Computed values

compound, system, functional, remark, result
N on O's site in amorphous Ga2O3, "at an O site originally bonded to Ga at 1.81 Å, Ga at 1.89 Å, Ga at 1.90 Å", HSE06, "a learned potential made the glass; not checked against measurements, and a related check on crystals missed; one site in one model", trap level Et − Ev (-1/+1) 2.30 eV
organosilicate glass (SiCOH) with 25% of its bridges as Si-CH2-Si (Si32C16O48H32 model), "reaction Si-O + HCl → Si-Cl + H-O of one molecule with one Si-O bond, at one Si–O–Si linkage of 134°, 1.63 Å breaking bond selected for a low-energy saddle point, target Si bonded to 2 O and 2 C, leaving O to 2 Si", rev-vdW-DF2 on r2SCAN+rVV10 geometries, "barely checked against measurements; the glass is a bond-switching model; probably about 0.2 eV too low, to judge by coupled cluster on molecules; the attacked bond doesn't fully break", ETS (vs. free gas + empty glass) 0.90 eV; activation energy relative to the molecule's lowest-energy state next to the bond 1.35 eV
amorphous Al2O3 with 7.2 F per nm², "reaction Al(NH3)* + NH3(g) → Al(NH3)2* at a top Al atom (originally bonded to 2 O and 2 F), 1.11 nm² cell", r2SCAN+rVV10, "not checked against measurements; a state may be metastable; one patch of a glass that a learned potential made; the surface is metastable, as it has a lower form", energy change on ligand uptake -1.29 eV
a shorted capacitor of wurtzite Al0.67Sc0.33N (0001) between Ti-ended TiN(111) electrodes, "8 cation planes thick, ordered alloy with zigzag chains of the rarer cation, at +2% biaxial strain, rock-salt TiN strained to fit the film, abrupt single-domain model", r2SCAN+rVV10, not checked against measurements, min. principal electrode strain for lattice matching to the film (tensile > 0) -3.7 %; principal strain ε_max of the electrode constrained to the film lattice (negative if compressive) -3.2 %
tetragonal (P42/nmc) ZrO2 with Be on 3.12% of the cation sites and compensating vacancies on 1.56% of the O sites, "clamped to the polar phase's (111) plane at -2% biaxial strain, in its own lowest orientation, one quasi-random Zr31BeO63 cell", LDA, not checked against measurements, average high-frequency dielectric constant ε∞ 5.48
am-InGaZnO4, "O atom (neighbours Ga at 1.85 Å (which has 4 O), Ga at 1.95 Å (5 O), Ga at 2.14 Å (6 O), In at 2.17 Å (6 O)), undefected host, quenched structure no. 5, broadening width 1 eV, energies corrected to reproduce the experimental peak in ZnO", r2SCAN with a full core hole, such values missed their lab check; a learned potential made the glass, leading-edge position of the O K-edge XAS at σ_abs = 0.25 Mb 532.96 eV; O K-edge XAS centroid (528–548 eV) 539.03 eV; position of the 1st of 3 absorption peaks at the O K edge 534.6 eV; O K-edge photoabsorption peak location (no. 2 of 3) 536.2 eV; energy of the 3rd of 3 peaks in the O K-edge XAS spectrum 538.9 eV
the gas-phase protolysis ScBr3 + N2H4 → Sc(NH2NH)Br2 + HBr, -, ωB97M-V//ωB97X-D3(BJ), this method missed its lab check on transition metals' reaction enthalpies, ΔrH(298 K) 15.0 kJ mol⁻¹; free enthalpy of reaction ΔrG at 100 °C and 1 bar 17.2 kJ mol⁻¹; free enthalpy of reaction ΔrG at 200 °C and 1 bar 17.6 kJ mol⁻¹; free enthalpy of reaction ΔrG at 300 °C and 1 bar 17.7 kJ mol⁻¹; free enthalpy of reaction ΔrG at 400 °C and 1 bar 17.6 kJ mol⁻¹
wurtzite GaN doped with 25% Sc on the cation sites, "(0001) film, +3% biaxial strain, Ga36Sc12N48 SQS cell, homogeneous polarization switching via the h-BN-like structure", LDA, -, "spontaneous polarisation along c, taken as half the switched charge 108.0 μC/cm²"
interstitial oxygen in the asymmetric Σ17 (1 -5 5)/(-7 -1 1) boundary with 61.9° misorientation in fluorite-structured CoSi2, "MLFF-screened site, rank 41 out of 77 counting from the most stable, areal solute concentration 0.99 atoms/nm²", r2SCAN + Landauer transport, this method missed its lab check on pure metals' clean boundaries; may depend on the cell's size; may not be converged, ΔRA relative to the clean boundary 0.36 fΩ m²; ASR (area-specific resistance) 3.33 fΩ m²; ⟨R⟩ for electrons impinging from the (1 -5 5) grain 72.8 %; ⟨R⟩ for electrons impinging from the (-7 -1 1) grain 72.5 %; conductance per area from the Landauer formula 0.2181 ×10¹⁵ S/m²
reaction Ru(EtCp)2* + O* → Ru(cyclo[C(CHCH3)CHCHCHCH])(EtCp)* + OH* on Ru(0001) precovered with 5.0 O per nm², surface cell area 1.59 nm², optB88-vdW//rev-vdW-DF2, "the same calculation in rev-vdW-DF2 missed its lab check on clean surfaces' barriers; no saddle, and the path may rise further", Ea along the proposed path (from separately adsorbed reactants) 1.40 eV
bimolecular gas-phase exchange WCl5 + Zn(C2H5)2 → W(C2H5)Cl4 + Zn(C2H5)Cl, -, PW6B95-D3(BJ)//ωB97X-D3(BJ), not checked against measurements; strong spin-orbit coupling is left out, ΔrH(298 K) -83.9 kJ mol⁻¹
a-HfO2 slab with 6.7 surface OH per nm², "reaction O-H* + Ru(tmm)(CO)3 → O-Ru(CO)3(tmm·H)* (Ru(tmm)(CO)3 = tricarbonyl(trimethylenemethane)ruthenium) at a full inhibitor layer of 3-hexyne (bound by hexyne + H* → C6H11*; 2.5 per nm²), less one molecule per cell,, 1.19 nm² supercell", ωB97M-V//r2SCAN+rVV10, not checked against measurements; one patch of a glass that a learned potential made, "reaction energy before product desorption, relative to the separated reactants -0.31 eV"